Simulation summary

According to HSE06 on r2SCAN+rVV10 geometries, polar orthorhombic (Pca21) Hf0.5Zr0.5O2 with B on 6.25% of the cation sites and compensating vacancies on 1.56% of the O sites (stress-free, one quasi-random Hf15Zr15B2O63 cell) (remark: not checked against measurements) has a computed bandgap (counting any defect levels) of 5.36 eV.